{"compound": "AgCu2AsS4", "space_group": "#82", "method": "AFQMC on cohesion (against r²SCAN+rVV10)", "auxiliary-field quantum Monte Carlo correction to the cohesive energy [eV per atom]": -0.18}
{"compound": "α-LiAlO2", "method": "AFQMC on cohesion (against r²SCAN)", "auxiliary-field quantum Monte Carlo correction to the cohesive energy [eV per atom]": 0.02}